Calculated properties

crystal	method	height of Pd above the clean surface's top atoms [Å]	displacement of Pd from the lattice site [Å]	distance from Pd to the nearest Si [Å]	distance from Pd to the nearest Mo [Å]	Bader charge of Pd [e]	largest displacement of a host atom [Å]
Pd-for-Si substitution at one site 0.6 Å below the Si-terminated hexagonal MoSi₂(101̄1) surface	rev-vdW-DF2	-0.27	0.32	2.42	2.81	-0.47	0.16